Calculated properties

Compound, System, Functional, Remark, Result
amorphous SiO2 with 4.1 F per nm², "butanethiol adsorbed, 1.45 nm² cell, gas at 10 Pa", transition-state theory on optB88-vdW//r²SCAN+rVV10, not checked against measurements; one patch of a glass that a learned potential made; the slab has a lower form, "log10 θeq of the intact molecule at 250 °C, neglecting reactions -5.5"
bare Cu(111), "tetrakis(dimethylamido)hafnium adsorbed on a full inhibitor layer of HCOOH (bound by HCOOH → CHO2* + ½ H2; 6.7 per nm²), less one molecule per cell,, 1.48 nm² cell, gas at 10 Pa", transition-state theory on r²SCAN+rVV10, "not checked against measurements; the inhibitors move aside, over an unknown barrier; with estimated vibrations", "log10 θeq of the intact molecule at 250 °C, neglecting reactions -5.4"
clean Mo(110) surface, "MoCl5 adsorbed on a full inhibitor layer of N,N-dimethylaniline (bound by PhNMe2 → C8H10N* + ½ H2; 2.0 per nm²), 1.54 nm² cell, gas at 10 Pa", transition-state theory on optB88-vdW//r²SCAN+rVV10, not checked against measurements; with estimated vibrations, "log10 θeq of the intact molecule at 400 °C, neglecting reactions 0.0"
"amorphous MoO3, OH coverage 4.1 nm⁻² (native MoOx model)", "MoCl5 adsorbed on a full inhibitor layer of ethanol (bound by EtOH + OH* → C2H5O* + H2O; 3.4 per nm²), 1.46 nm² cell, gas at 10 Pa", transition-state theory on r²SCAN+rVV10, not checked against measurements; one patch of a glass that a learned potential made; with estimated vibrations, "log10 θeq of the intact molecule at 400 °C, neglecting reactions -2.2"
a-Al2O3 slab with 7.2 surface OH per nm², "MoOCl4 adsorbed on a full inhibitor layer of aniline (bound by aniline + OH* → C6H6N* + H2O; 4.5 per nm²), less one molecule per cell,, 1.11 nm² cell, gas at 10 Pa", transition-state theory on optB88-vdW//r²SCAN+rVV10, not checked against measurements; one patch of a glass that a learned potential made; the slab has a lower form; with estimated vibrations, "log10 θeq of the intact molecule at 400 °C, neglecting reactions -4.2"
bare W(110), "Mo(CO)6 adsorbed on a full inhibitor layer of hexanethiol (bound by HexSH → C6H13S* + ½ H2; 6.1 per nm²), 1.48 nm² cell, gas at 10 Pa", transition-state theory on rev-vdW-DF2//r²SCAN+rVV10, not checked against measurements; with estimated vibrations, "log10 θeq of the intact molecule at 250 °C, neglecting reactions -11.5"
pristine TiN(100), "MoCl5 adsorbed on a full inhibitor layer of acetylacetone (enol) (bound by Hacac → C5H7O2* + ½ H2; 3.4 per nm²), 1.78 nm² cell, gas at 10 Pa", transition-state theory on optB88-vdW//r²SCAN+rVV10, "not checked against measurements; each molecule is taken to wait as the bound ion; the adsorbed precursor is ionized, so this holds only at about one per cell; with estimated vibrations", "log10 θeq of the intact molecule at 400 °C, neglecting reactions 0.0"
Cu2O(100) slab with 5.6 bridge-bonded OH per nm² (native Cu oxide model), "butylphosphonic acid adsorbed, 1.43 nm² cell, gas at 10 Pa", transition-state theory on r²SCAN+rVV10, not checked against measurements, "log10 θeq of the intact molecule at 250 °C, neglecting reactions -1.0"